NaS₂ (#122), H interstitial (Hᵢ) by HSE06 => ε(+1/0) − E_v 1.21 eV, E_c − ε(+1/0) 1.89 eV, ε(0/-1) − E_v 1.31 eV, E_c − ε(0/-1) 1.78 eV